We ran PBEsol on the (11-20) facet of MAX-phase Hf2AlC (t_film = 8.1 Å) and found that its surface energy per unit area is 2.5 J m-2.
When the (100) facet of Ag2CuSn [Pmmn] (t_film = 9.2 Å) is calculated with r2SCAN+D3(BJ) (remark: doubtful: it includes the strain energy of another functional's geometry), the surface energy per unit area is 1.1 J m-2.
We ran r2SCAN on the (010) surface of Pd2Sn [Pnma] (4.3 Å film) and found that its surface energy per unit area is 1.2 J m-2.
We ran r2SCAN+D3(BJ)-ATM on the (100) facet of BaGa2Ge2 [I4/mmm] (t_film = 17.8 Å) and found that its surface energy per unit area is 0.6 J m-2.